* N dopant at the O site of amorphous In-Zn-O with cation ratio In:Zn = 1:1, former O site (4 × In, originally 2.10, 2.14, 2.17, 2.18 Å), EF at CB edge, vs. 1/2 N2 and 1/2 O2: HSE06 (remark: a learned potential made the glass; not checked against measurements, and a related check on crystals missed; a single hole may be bound too weakly; one site in one model) E_form, charge state 0 5.02 eV
* adsorbed AlH3Cl on Ir(111): rev-vdW-DF2 (remark: this method missed its lab check; a bond is so stretched that an adsorbate may be little more than its pieces) energy of formation from Al(s), HCl(g) and H2(g) -4.83 eV
* CHCHCHC adsorbed on Cu(111): rev-vdW-DF2 (remark: this method missed its lab check) formation energy relative to CH4(g) and H2(g) 6.36 eV
* MoO2(HBr)(NH2) on β-Mo2N(001) with both Mo and N atoms in the terminating layer: RPBE//rev-vdW-DF2 (remark: the same calculation in rev-vdW-DF2 missed its lab check; some starts fell apart, so it may be short-lived) formation energy (reference states: Mo(s), HBr(g), NH3(g), H2O(g), H2(g)) -1.90 eV
* adsorbed CHCCHCHCHC on Rh(211): RPBE//rev-vdW-DF2 (remark: the same calculation in rev-vdW-DF2 missed its lab check) formation energy relative to CH4(g) and H2(g) 7.32 eV
* N on O's site in amorphous InGaZnO4, at an O site originally bonded to Ga at 1.89 Å, Zn at 1.95 Å, In at 2.12 Å, Fermi level at the conduction band minimum, against ½N2 and ½O2: HISS (remark: a learned potential made the glass; not checked against measurements, and a related check on crystals missed; one site in one model; includes a lasting rearrangement of the glass) E_form, charge state +1 6.33 eV
* NiCp adsorbed on Al/Ni-terminated NiAl(110) precovered with 2.4 Ni(Cp) per nm², slab area 1.64 × 10⁻¹⁴ cm² per cell: RPBE//rev-vdW-DF2 (remark: the same calculation in rev-vdW-DF2 missed its lab check on clean surfaces) energy of formation from Ni(s), CH4(g) and H2(g) 7.81 eV
* CHOH/Ti5Si3(0001) with mixed Si/Ti termination: r2SCAN+rVV10//rev-vdW-DF2 (remark: the same calculation in rev-vdW-DF2 missed its lab check; run without spin, with rev-vdW-DF2's change with spin added; the program warned about an electronic state) E_form (ref. CH4(g), H2O(g), H2(g)) 0.38 eV
* SiHCl2 on Ni/Si-terminated NiSi(111) in the presence of preadsorbed silicon (2.6 × 10¹⁴ atoms/cm²), slab area 1.16 × 10⁻¹⁴ cm² per cell: r2SCAN+rVV10//rev-vdW-DF2 (remark: the same calculation in rev-vdW-DF2 missed its lab check on clean surfaces) E_form (ref. HCl(g), SiH4(g), H2(g)) -2.46 eV, adsorption energy penalty vs. the clean surface (positive = weaker binding) 0.35 eV
* OH on the Al-terminated (001) surface of θ-phase CuAl2: rev-vdW-DF2 (remark: this method missed its lab check) formation energy relative to H2O(g) and H2(g) -1.49 eV
* F dopant at the O site of amorphous In-Zn-O with cation ratio In:Zn = 1:5, substituting for O that had Zn neighbors at 1.90, 1.91 and 1.92 Å and one In at 2.30 Å, Fermi energy at the conduction band edge, with respect to ½F2 and ½O2: HSE06 (remark: a learned potential made the glass; not checked against measurements; one site in one model; may include the glass's own relaxation) E_form, charge state +1 -0.66 eV
* one N atom replacing one O atom in amorphous In-Ga-Zn oxide (In:Ga:Zn atomic ratio 1:4:1), O site, d(Ga–O) = 1.81, 1.93, 1.94 Å in the defect-free cell, EF = E_CBM, chemical potentials from ½N2 and ½O2: r2SCAN (remark: a learned potential made the glass; not checked against measurements, and a related check on crystals missed; one site in one model) E_form, charge state +1 5.61 eV